crystal, symmetry, case, method, remark, work function φ [eV]
(10-11) Zn6Mg6Ca surface, "P6/mmm, #191", 8.4 Å film, optB88-vdW, -, 3.2
SrLa4Ag5, P4/mmm, "(110) surface, 10.7 Å film", HSE06 hybrid DFT, "doubtful: the cells may differ in a second way, such as a distortion that only some of them made, so their differences needn't come from the stated change", 2.8
SbNbSe4, "C2/m, #12", "free-standing 2D crystal, 1 layer", DFT (PBEsol), -, 5.3
(311) L12 Rh3Nb surface, -, 4.6 Å film, DFT-LDA, -, 4.5